DFT results

crystal & space group & theory & result & experiment \\
\hline
PbI2 & C2/m & r2SCAN & ion-clamped dielectric constant 6.25 & PbI2 (2H, P-3m1): electronic permittivity 5.9 (along c) \\
Be₇Al₂S₁₀ & C2, monoclinic & r2SCAN & ion-clamped dielectric constant 4.92; lowest optical phonon frequency ω_opt(Γ) 121 cm^-1; highest Γ-point phonon frequency including LO–TO splitting 658 cm^-1; mean wavenumber of the polar vibrational modes 406 cm^-1 & - \\
Li₂TlLuO₄ & I4̄m2, tetragonal & r2SCAN & ion-clamped dielectric constant 4.98; frequency of the lowest-lying optical mode 41 cm^-1; highest Γ-point phonon frequency including LO–TO splitting 622 cm^-1; Li vibrational wavenumber (in phase with its own images) 268 cm^-1 & - \\
NaAlF4 & Cmcm & r2SCAN & ion-clamped dielectric constant 1.84; frequency of the lowest-lying optical mode 119 cm^-1; highest Γ-point phonon frequency including LO–TO splitting 795 cm^-1; Pekar factor 1/ε_∞ − 1/ε_0 0.379 & - \\
brannerite-type CdV₂O₆ & C2/m, monoclinic & r2SCAN & ion-clamped dielectric constant 5.52 & - \\
huntite-type YGa3(BO3)4 & R32 & r2SCAN & ion-clamped dielectric constant 3.33; lowest optical phonon frequency ω_opt(Γ) 42 cm^-1; highest Γ-point phonon frequency including LO–TO splitting 1445 cm^-1 & - \\
NaNbO₃ & R3c, rhombohedral & r2SCAN & ion-clamped dielectric constant 4.83 & - \\
Cu₃PSe₃S & Pmn2₁, orthorhombic & r2SCAN & ion-clamped dielectric constant 10.91; lowest optical phonon frequency ω_opt(Γ) 53 cm^-1; highest Γ-point phonon frequency including LO–TO splitting 441 cm^-1 & - \\
Ca(N₃)₂ & Fddd, orthorhombic & r2SCAN & ion-clamped dielectric constant 3.01; lowest optical phonon frequency ω_opt(Γ) 63 cm^-1; highest Γ-point phonon frequency including LO–TO splitting 2258 cm^-1 & - \\
1T-SnSeS & - & r2SCAN & ion-clamped dielectric constant 7.90 & - \\
YAgS₂ & Fd3̄m, cubic & r2SCAN & ion-clamped dielectric constant 6.66; frequency of the lowest-lying optical mode 11 cm^-1; highest Γ-point phonon frequency including LO–TO splitting 307 cm^-1; Ag vibrational wavenumber (in phase with its own images) 43 cm^-1 & - \\
wurtzite InSb & P6₃mc, hexagonal & HSE06+D3 & ion-clamped dielectric constant 12.24; lowest optical phonon frequency ω_opt(Γ) 29 cm^-1; highest Γ-point phonon frequency including LO–TO splitting 201 cm^-1 & InSb (F-43m): electronic permittivity 15.68 (n-type) \\
Ta2O5 & I4/mmm & r2SCAN & ion-clamped dielectric constant 4.26; frequency of the lowest-lying optical mode 39 cm^-1; highest Γ-point phonon frequency including LO–TO splitting 1040 cm^-1; maximum principal refractive index n_max 2.10; largest principal value of Z*(Ta) 9.19 e & Ta2O5 (phase not stated): electronic permittivity 4.84 (from refractive index squared) \\
Li₂PbSiO₄ & Pmn2₁, orthorhombic & r2SCAN & ion-clamped dielectric constant 3.82; lowest optical phonon frequency ω_opt(Γ) 58 cm^-1; highest Γ-point phonon frequency including LO–TO splitting 987 cm^-1; mean wavenumber of the polar vibrational modes 149 cm^-1 & - \\
Bi₃ScO₆ & R3̄, rhombohedral & r2SCAN & ion-clamped dielectric constant 5.44; frequency of the lowest-lying optical mode 51 cm^-1; highest Γ-point phonon frequency including LO–TO splitting 634 cm^-1; maximum principal refractive index n_max 2.37; largest principal value of Z*(Sc) 5.23 e & - \\
kyawthuite (BiSbO₄) & - & r2SCAN & ion-clamped dielectric constant 4.95; frequency of the lowest-lying optical mode 59 cm^-1; highest Γ-point phonon frequency including LO–TO splitting 774 cm^-1 & - \\
Cs2HfP2 & Ibam & r2SCAN & ion-clamped dielectric constant 5.50 & - \\
Rb₂HfF₆ & P3̄m1, trigonal & r2SCAN & ion-clamped dielectric constant 2.13; lowest optical phonon frequency ω_opt(Γ) 47 cm^-1; highest Γ-point phonon frequency including LO–TO splitting 589 cm^-1 & - \\
LiCuO₂ & C2/m, monoclinic & r2SCAN & ion-clamped dielectric constant 6.50; lowest optical phonon frequency ω_opt(Γ) 150 cm^-1; highest Γ-point phonon frequency including LO–TO splitting 727 cm^-1; mean wavenumber of the polar vibrational modes 284 cm^-1 & - \\
TlLuTe₂ & R3̄m, rhombohedral & r2SCAN & ion-clamped dielectric constant 8.99 & - \\
double perovskite La₂MgTiO₆ & - & r2SCAN & ion-clamped dielectric constant 4.81; lowest optical phonon frequency ω_opt(Γ) 86 cm^-1; highest Γ-point phonon frequency including LO–TO splitting 711 cm^-1; wavenumber of the lowest infrared-active vibration 98 cm^-1; static birefringence 0.28 & - \\
Si₂O(PO₄)₂ & C2/m, monoclinic & r2SCAN & ion-clamped dielectric constant 2.22; frequency of the lowest-lying optical mode 40 cm^-1; highest Γ-point phonon frequency including LO–TO splitting 1303 cm^-1; Pekar factor 1/ε_∞ − 1/ε_0 0.255 & - \\
ThSe₂ & Amm2, orthorhombic & r2SCAN & ion-clamped dielectric constant 10.02; frequency of the lowest-lying optical mode 31 cm^-1; highest Γ-point phonon frequency including LO–TO splitting 225 cm^-1; total width of the hyperbolic bands 120 cm^-1; wavenumber of the lowest infrared-active vibration 39 cm^-1 & - \\
K₄P₃H₇ & R3, rhombohedral & r2SCAN & ion-clamped dielectric constant 2.81; lowest optical phonon frequency ω_opt(Γ) -48 cm^-1; highest Γ-point phonon frequency including LO–TO splitting 2358 cm^-1 & - \\
CaCd(SeCN)₄ & I4̄, tetragonal & r2SCAN & ion-clamped dielectric constant 3.39; lowest optical phonon frequency ω_opt(Γ) -31 cm^-1; highest Γ-point phonon frequency including LO–TO splitting 2166 cm^-1 & - \\
RhReAs₂Te₂ & P2₁, monoclinic & r2SCAN & ion-clamped dielectric constant 22.56 & - \\
Y₃BiO₆ & Ia3̄, cubic & r2SCAN & ion-clamped dielectric constant 4.36; lowest optical phonon frequency ω_opt(Γ) 51 cm^-1; highest Γ-point phonon frequency including LO–TO splitting 594 cm^-1; mean wavenumber of the polar vibrational modes 147 cm^-1 & - \\
Li₂MgTiO₄ & I4̄, tetragonal & r2SCAN & ion-clamped dielectric constant 3.09; lowest optical phonon frequency ω_opt(Γ) 253 cm^-1; highest Γ-point phonon frequency including LO–TO splitting 842 cm^-1 & - \\
LiB₁₃C₂ & Imma, orthorhombic & r2SCAN & ion-clamped dielectric constant 6.67; lowest optical phonon frequency ω_opt(Γ) 78 cm^-1; highest Γ-point phonon frequency including LO–TO splitting 1720 cm^-1 & - \\
Pb₂CdO₂Cl₂ & C2/m, monoclinic & r2SCAN & ion-clamped dielectric constant 4.51 & - \\
HfS₂ & Fd3̄m, cubic & r2SCAN & ion-clamped dielectric constant 7.65 & HfS2 (P-3m1): electronic permittivity 6.2 (in the basal plane, infrared reflectivity) \\
RhAsTe & P2₁3, cubic & r2SCAN & ion-clamped dielectric constant 22.02; lowest optical phonon frequency ω_opt(Γ) 106 cm^-1; highest Γ-point phonon frequency including LO–TO splitting 264 cm^-1 & - \\